Computed values

| Crystal | Space group | Case | Method | Remark | Result |
|---|---|---|---|---|---|
| (110) La5CS4 surface | I4/m | 6.4 Å film | vdW-DF2 | - | DOS near EF (about ±0.2 eV) 0.795 states/eV per atom |
| GaAuMg6 | I4/mmm | - | DFT (PBEsol) | - | DOS near EF (about ±0.2 eV) 0.335 states/eV per atom |
| (010) ZrYSe3 surface | P21/m | 5.7 Å film | HSE06 hybrid DFT | - | DOS near EF (about ±0.2 eV) 0.313 states/eV per atom |
| AuRuNb | Cmcm | - | vdW-DF | - | DOS near EF (about ±0.2 eV) 0.530 states/eV per atom |
| Co2ZnGe | P4/mmm | - | optB86b-vdW | - | DOS near EF (about ±0.2 eV) 0.611 states/eV per atom; ⟨vF⟩ 2.604 10⁵ m/s |
| (100) Sc2Se surface | Pnma | 10.8 Å film | HSE06 hybrid DFT | - | DOS near EF (about ±0.2 eV) 0.618 states/eV per atom |
| InRh2Ba | - | (10-10)-oriented film, about 12 Å thick (on the ordered crystal's own axes), with Cu for the outermost Rh | HSE06 hybrid DFT | - | DOS near EF (about ±0.2 eV) 0.648 states/eV per atom |
| (100) CuLuAs2 surface | P4/nmm | 3.8 Å film | vdW-DF | doubtful | DOS near EF (about ±0.2 eV) 0.142 states/eV per atom |
| Zr6CO2 | P-31m | - | DFT (PBEsol) | - | DOS near EF (about ±0.2 eV) 0.919 states/eV per atom; modulus of rigidity (Hill average) 70.44 GPa; VRH-averaged elastic modulus E 185.8 GPa; stiffness matrix element C11 281.1 GPa; stiffness matrix element C12 120.2 GPa; stiffness matrix element C13 112.1 GPa |
| (110) In4ZnBa surface | Cmcm | 4.5 Å film | r2SCAN meta-GGA | - | DOS near EF (about ±0.2 eV) 0.521 states/eV per atom |
| Sr2PtZn | P21/m | - | r2SCAN+SOC | - | DOS near EF (about ±0.2 eV) 0.519 states/eV per atom |
| (001) Ca2Sr5 surface | C2/c | 15.9 Å film | v2-sregTM | - | DOS near EF (about ±0.2 eV) 1.502 states/eV per atom |
| SrPt2Ge | P63/mmc | (10-10) surface, 3.8 Å film | WC | doubtful | DOS near EF (about ±0.2 eV) 1.026 states/eV per atom |
| (100) PdIr2Si2 surface | P4/mbm | 7.0 Å film | DFT (PBEsol) | - | DOS near EF (about ±0.2 eV) 0.527 states/eV per atom |
| TiPt2Al | - | (110) film, about 8 Å thick | mBEEF | - | DOS near EF (about ±0.2 eV) 0.764 states/eV per atom |
| La2SrP | R3m | - | HSE06 hybrid DFT | - | DOS near EF (about ±0.2 eV) 1.121 states/eV per atom; ⟨vF⟩ 2.292 10⁵ m/s |
| Mo8Ti | C2/m | - | r2SCAN meta-GGA | - | DOS near EF (about ±0.2 eV) 0.526 states/eV per atom |
| Au2MgBa | - | (11-20)-oriented film, about 14 Å thick (on the ordered crystal's own axes), with Pd for the outermost Au | r2SCAN meta-GGA | - | DOS near EF (about ±0.2 eV) 0.373 states/eV per atom |
| (001) CuAg8 surface | P-1 | 6.1 Å film | r2SCAN+D3(BJ)-ATM | - | DOS near EF (about ±0.2 eV) 0.306 states/eV per atom |
| (0001) Sn2AuPd3Sb6 surface | R-3 | 7.5 Å film | r2SCAN+SOC | - | DOS near EF (about ±0.2 eV) 0.474 states/eV per atom |
| HfSbTe | Immm | - | r2SCAN+rVV10 | - | DOS near EF (about ±0.2 eV) 0.170 states/eV per atom |
| (100) Ga2Rh2Sr surface | P4/nmm | 8.7 Å film | DFT (PBEsol) | doubtful | DOS near EF (about ±0.2 eV) 0.434 states/eV per atom |
| MgIrGe | P4/nmm | (100) surface, 12.2 Å film | DFT-LDA | - | DOS near EF (about ±0.2 eV) 0.516 states/eV per atom |
| MoPt2 | Immm | (100) surface, 5.5 Å film | vdW-DF3-opt1 | - | DOS near EF (about ±0.2 eV) 0.521 states/eV per atom |